First-principles data

## monoclinic hafnium(IV) oxide in P2₁/c, nearest-neighbor F_O–v_O pair, charge 0, spin 1/2, on the O site with 4 Hf at a mean 2.20 Å and the O site with 3 Hf at a mean 2.08 Å, about C1 symmetry, nucleus: Hf with 7 O at 2.04 to 2.27 Å, 3.57 Å from the atom with the most spin
hybrid DFT (HSE06) results
remark: hardly checked against measurements for such a metal; the orbital term is left out, and may be large; the isotropic part lacks core polarization
Hf-177 isotropic HFCC: 9.11 MHz
¹⁷⁷Hf anisotropic hyperfine parameter b (A∥ = a + 2b): -0.33 MHz

## ordered Hf₀.₅Zr₀.₅O₂ in Pc, F_O, polar orthorhombic phase, Hf and Zr in alternate (001) planes, charge 0, spin 1/2, on the O site with 1 Hf and 2 Zr at a mean 2.11 Å, about C1 symmetry, nucleus: Hf with 7 O at 2.06 to 2.23 Å, 3.38 Å from the atom with the most spin
hybrid DFT (HSE06) results
remark: hardly checked against measurements for such a metal; the isotropic part lacks core polarization
Hf-177 isotropic HFCC: 27.2 MHz
¹⁷⁷Hf anisotropic hyperfine parameter b (A∥ = a + 2b): -0.83 MHz